First-principles data

When the (11-20) TiTaZnC surface in R3m (film 9.2 angstroms in thickness) is calculated with hybrid DFT (HSE06) (remark: doubtful: it includes the strain energy of another functional's geometry), the surface energy is 2.45 J/m2.
When a substitutional Ga impurity at the Si site in Ge5Si in P31m (1-in-6 replacement) is calculated with r2SCAN+D3(BJ)-ATM (remark: doubtful), the energy of substitution is -0.05 eV.
When Ti2In in Cmcm is calculated with DFT (r2SCAN), the electronic density of states near the Fermi level (within about 0.4 eV) is 0.976 states/eV per atom.
When BaIn2Ir4Sn4 in I-42m is calculated with optPBE-vdW, the calculated E_gap is 0.15 eV.
We ran PET-OMat-S (machine-learned potential) on In substituting for Na (6-fold site) in Na2AuSn3 in P63/mmc (1 in 8) and found that its energy of substitution is 0.81 eV.
We ran hybrid DFT (HSE06) on YAu2Ga2 in Cmme and found that its electronic density of states near the Fermi level (within about 0.4 eV) is 0.356 states/eV per atom.
When Ti23PdIr8 in I-4m2 is calculated with DFT (PBEsol), the electronic density of states near the Fermi level (within about 0.4 eV) is 1.212 states/eV per atom.
When a substitutional As impurity at the Ge site (site 1 of 4) in LaYNi2Ge4 in C2 (1-in-16 replacement) is calculated with BEEF-vdW (remark: doubtful: it includes the strain energy of another functional's geometry), the energy of substitution is -0.17 eV.
When Ga11SnP4As4Sb4 in Cm is calculated with hybrid DFT (HSE06), the calculated widest band gap in the vicinity of the Fermi level is 0.457 eV and the calculated occupied-unoccupied gap is 0.000 eV.
When the (101) Lu2MoO6 surface in I-42m (film 3.9 angstroms in thickness) is calculated with WC, the ionization energy is 6.50 eV.
We ran DFT (r2SCAN) on a substitutional Au impurity at the In site in corundum-type In2O3 in R-3c (1-in-12 replacement) and found that its total spin moment ms of the cell is 2 μ_B and its maximum spin magnetic moment on a single atom is 0.884 μ_B.
When a neutral Se vacancy (site 3 of 6) in RaGa2SiSe6 in P1 (30-atom cell) is calculated with hybrid DFT (HSE06), the average outward displacement of the defect's nearest neighbors is -0.387 Å and the largest displacement of a host atom is 0.584 Å.
When Fe5Ge3 in Im-3m is calculated with WC, the electronic density of states near the Fermi level (within about 0.4 eV) is 0.753 states/eV per atom, the spin polarization P close to the Fermi level is 27.44 % and the maximum spin magnetic moment on a single atom is 2.482 μ_B. In experiments on Fe5Ge3 (B8_2, P63/mmc), the ordered moment is 1.3 μB (for Fe, 0 K, 2a site).
When a sheet of W2S3Te in C2/m (4 layers) is calculated with BEEF-vdW, the CBM effective mass is 0.55 m0.
We ran hybrid DFT (HSE06) on the neutral Pd vacancy in LuPd2Si2 in I4/mmm (25-atom host supercell, chemical potentials taken from the elemental phases) (remark: doubtful: it includes the strain energy of another functional's geometry) and found that its ΔEf is 2.22 eV.
When the (100) AgAl surface in P4/mmm (film 10.0 angstroms in thickness) is calculated with DFT (r2SCAN), the average nearest-neighbor distance ⟨dNN⟩ is 2.782 Å, the vertical distance between the film's topmost and bottommost nuclei is 8.365 Å and the minimum distance between any two atoms is 2.751 Å.
When a neutral S-on-Te antisite defect (site 2 of 3) in ordered GaTe0.375Se0.5S0.125 in Pm (32-atom supercell) is calculated with r2SCAN+D3(BJ), the average outward displacement of the defect's nearest neighbors is -0.080 Å and the largest displacement of a host atom is 0.115 Å.
When a (100) film of YCo2BGe (about 7 Å thick (on the ordered crystal's own axes), with Pt for the outermost Co) is calculated with DFT (PBEsol), the vacuum work function is 4.18 eV.
We ran N12-SX on a (111) slab of Cs2MnBr6 (~12 Å thick, indexed on the ordered crystal's axes) and found that its calculated E_gap is 1.96 eV.
We ran DFT (LDA) on the (010) Ti2Mo2CN surface in Imm2 (film 8.4 angstroms in thickness) and found that its vacuum work function is 4.12 eV.
When the (100) surface of CsHg2InSe4 in I222 (13.7 Å film) is calculated with DFT (PBEsol), the surface energy is 0.34 J/m2.
When LaInZnTe2Se in Pm is calculated with AM05 (remark: doubtful: it includes the strain energy of another functional's geometry), the mixing enthalpy with respect to P21/m LaInZnTe3 and P21/m LaInZnSe3 is 9.266 meV per atom.
We ran hybrid DFT (HSE06) on a substitutional Sn impurity at the Ir site in NbIr in P4/mmm (1-in-16 replacement) (remark: doubtful: it includes the strain energy of another functional's geometry) and found that its energy of substitution is 0.40 eV.
We ran DFT (LDA) on the neutral Se vacancy (next to 3 Cd and 1 Zn) in ordered Cd0.6Zn0.4S0.2Se0.8 in Cm (30-atom host supercell, chemical potentials taken from the elemental phases) (remark: doubtful: it includes the strain energy of another functional's geometry) and found that its ΔEf is 2.89 eV.